DFT results

[r2SCAN] Ge2SiO6 (C2/c, no. 15): calculated density = 3.37 g/cm^3, energy above the convex hull of competing phases = 76 meV per atom, energy of cohesion = 5.42 eV/atom
[r2SCAN] Ac2CdZn (Fm-3m): calculated density = 8.23 g/cm^3, energy above the convex hull of competing phases = 17 meV per atom, energy of cohesion = 2.69 eV/atom, N(E_F) = 0.98 per eV per atom